Computed values

crystal; space group; theory; remark; ΔH_mix relative to Cs2FI (P4/mbm) and Cs2HI (P4/mbm) [meV/atom]
Cs4HFI2; Cmmm; SCAN; doubtful: it includes the strain energy of another functional's geometry; 1.952